First-principles data

## amorphous Ga-Zn oxide (Ga:Zn = 2:1), O atom (neighbours Ga at 1.92 Å (which has 5 O), Ga at 1.94 Å (3 O), Zn at 2.02 Å (4 O), Zn at 2.08 Å (5 O); 2.94 Å from the defect) at an O vacancy holding two H (charge 0; as two H on metals; the missing O was bonded to 2 Ga and 2 Zn; nearest metals Ga at 2.2 Å, Ga at 2.4 Å, Zn at 2.5 Å, Zn at 2.6 Å and Ga at 3.6 Å)
r²SCAN results
remark: not checked against measurements; a learned potential made the glass; with the core hole its sign may differ
initial-state O 1s core-level binding energy shift relative to the O average in the defect-free film: 0.06 eV
O 1s binding energy shift in the initial-state approximation, relative to the same atom without the defect: 1.17 eV

## amorphous In-Ga oxide (In:Ga = 2:1), O atom (bonded to 4 In; 2.24 Å from the defect) at interstitial H (charge +1; as a hydroxyl; nearest metals In at 2.5 Å, In at 2.5 Å, In at 2.6 Å, In at 2.9 Å and Ga at 3.0 Å)
r²SCAN results
remark: not checked against measurements; a learned potential made the glass; without the cell's charged background, about 0.2 eV higher per unit of positive charge; with the core hole its sign may differ
initial-state O 1s core-level binding energy shift relative to the O average in the defect-free film: -0.21 eV
O 1s binding energy shift in the initial-state approximation, relative to the same atom without the defect: 0.00 eV

## amorphous Ga-Zn-O with Ga:Zn = 5:1, O atom (bonded to 3 Ga; to 2 Ga without the defect; 3.24 Å from the defect) at interstitial H (charge +1; as a hydroxyl; nearest metals Ga at 2.5 Å, Ga at 2.6 Å, Ga at 2.6 Å, Ga at 2.7 Å and Ga at 3.3 Å)
r²SCAN results
remark: not checked against measurements; a learned potential made the glass; includes a lasting rearrangement of the glass; without the cell's charged background, about 0.2 eV higher per unit of positive charge; with the core hole its sign may differ
initial-state O 1s core-level binding energy shift relative to the O average in the defect-free film: 0.30 eV
O 1s binding energy shift in the initial-state approximation, relative to the same atom without the defect: 0.76 eV

## amorphous In-Ga-O with In:Ga = 1:5, O atom (bonded to 4 Ga; 2.86 Å from the defect) at an O vacancy holding one H (charge +1; as H on metal; the missing O was bonded to 3 Ga; nearest metals Ga at 1.8 Å, Ga at 2.0 Å, Ga at 2.1 Å, Ga at 3.1 Å and Ga at 3.6 Å)
r²SCAN results
remark: not checked against measurements; a learned potential made the glass; without the cell's charged background, about 0.2 eV higher per unit of positive charge; with the core hole its sign may differ
initial-state O 1s core-level binding energy shift relative to the O average in the defect-free film: -0.03 eV
O 1s binding energy shift in the initial-state approximation, relative to the same atom without the defect: -0.11 eV